DFT results

tetragonal SnGeO₄ (space group P-42₁m), bismuth-for-tin substitution (Bi_Sn), 1 in every 4 substituted | DFT (PBEsol) | substitution energy E_sub: 3.0 eV
trigonal GaAlNAs (space group P3m1), beryllium-for-aluminum substitution (Be_Al), -1% biaxial strain in the (0001) plane (indexed on the ordered cell), 1 in 9 | DFT (PBEsol) | substitution energy E_sub: -0.3 eV
InGaAsSb (space group Pmm2), Al substituting for Ga, 1 in 8 | PET-OMat-S (machine-learned potential) | substitution energy E_sub: -0.2 eV
Si2CGe (space group P3m1), B substituting for C (site 3 of 4), 1 in 12 | DFT (PBE) | substitution energy E_sub: -1.0 eV
trigonal HfZrTiN₃ (space group P3m1), carbon-for-nitrogen substitution (C_N) (next to 3 Ti and 3 Zr), 1 in every 12 substituted | DFT (PBE) (remark: doubtful: it includes the strain energy of another functional's geometry) | substitution energy E_sub: 1.7 eV
tetragonal Nb₂Cr₂CN (space group P4mm), cobalt-for-chromium substitution (Co_Cr) (next to 1 N), 1 in every 8 substituted | DFT-LDA | substitution energy E_sub: 0.6 eV
cubic rhenium(VI) oxide, vanadium-for-rhenium substitution, 1 in every 8 substituted | vdW-DF-C09 (remark: doubtful: it includes the strain energy of another functional's geometry) | substitution energy E_sub: -1.8 eV
tetragonal cobalt(II,III) sulfide (Co₃S₄) (space group I4₁/amd), zinc-for-cobalt substitution (Zn_Co) (4-fold site), 1 in every 12 substituted | PET-OMat-S (machine-learned potential) | substitution energy E_sub: -0.2 eV